Calculated properties

[DFT (r2SCAN)] orthorhombic ZrCuAl (Imma, no. 74): largest site-resolved magnetic moment = 0.61 μ_B, saturation magnetization = 0.25 T, magnitude of the spin polarization at the Fermi level = 2 %, energy of the lowest non-ferromagnetic order relative to the ferromagnetic state = 28 meV per magnetic atom
[DFT (r2SCAN)] orthorhombic TaCu3 (Pmmn, no. 59): ρ = 11.86 g/cm^3, signed distance to the hull of all other phases (positive above) = 99 meV per atom, cohesive energy = 4.81 eV atom⁻¹, electronic DOS g(EF) = 0.29 per eV per atom
[DFT (r2SCAN)] CsCl-type TmCd (Pm-3m, no. 221), (111) face: work function Φ = 3.39 eV
[hybrid DFT (HSE06)] orthorhombic SbAsSe3 (Pnma, no. 62): calculated band gap Eg = 0.92 eV